DFT results

compound; symmetry; method; result
sodium silver osmium bromide NaAgOsBr6; #163; r2SCAN+rVV10; "valence-band hole effective mass within the ab plane 3.6 m₀; hole effective mass along the c axis 14 m₀"
NaAgSnCl6; P-31c; r2SCAN+rVV10; "valence-band hole effective mass within the ab plane 1.7 m₀; hole effective mass along the c axis 1.3 m₀"
sodium palladium platinum oxide NaPdPtO4; #74; DFT-r2SCAN; "hole effective mass along the c axis 2.6 m₀; effective hole mass parallel to b 3.6 m₀; hole effective mass along the a axis 4.3 m₀"
Na3Mn3GeO8; #12; r2SCAN+U; "hole band mass in a direction inclined at 5° to [100] 1.9 m₀; effective hole mass parallel to b 4.4 m₀; hole eff. mass (5° from ab-plane normal) 32 m₀"